First-principles data

Pb4Cu3OsO12 in #146 by r²SCAN => volume 12.6 Å³ per atom
KFeO3 in #227 by r²SCAN+U => volume 12.4 Å³ per atom